{"compound": "amorphous SiO2 with a surface OH density of 4.1 nm⁻²", "system": "surface O atom (bonded to Si, and to Hf of the adsorbate; 0.5 Å below the adsorbate-free surface's top heavy atom; one of 2 alike) beside the adsorbed product of the step O-H* + O-HfCl3* → (O)2HfCl2* + HCl (earlier: HfCl4 binds at O-H and loses Cl as HCl), coverage = 0.69/nm2", "method": "r²SCAN+rVV10", "remark": "one small patch, and a learned potential made the glass; the surface is metastable, as it has a lower form; the product may have lower forms", "bonded O–Si distance [Å]": 1.62, "O–Hf(ads) bond length [Å]": 1.90}
{"compound": "Si(100)-(2×1) with two H atoms per dimer, one at each end", "system": "O atom (bonded to 2 Si of the surface) of reacted N2O (split into N2 (with no bond to the surface) and O (on Si)), coverage = 0.85/nm2", "method": "r²SCAN+rVV10", "remark": "other products may be lower", "adsorbate–substrate bond distance d(O–Si) [Å]": 1.66, "height above the topmost non-hydrogen atom of the adsorbate-free surface [Å]": 0.7}